Computed values

amorphous HfO2 with 6.7 OH groups/nm², surface Hf atom (bonded to 6 O, and to Cl of the adsorbate; 3.1 Å below the adsorbate-free surface's top heavy atom) beside the adsorbed product of the step O-H* + TaCl5 → O-TaCl4* + HCl, adsorbed at an areal density of 0.84/nm²
functional: PBEsol ΔSCF on r2SCAN+rVV10 geometries
remark: its lab check passed, but had no case like this; one small patch, and a learned potential made the glass; its calibration, in a metal, may not carry over; the product may have lower forms; less sure for a transition metal in a compound
Hf 4f7/2 binding energy (referenced to the vacuum level of the adsorbate-free surface, calibrated to one measured line): 20.67 eV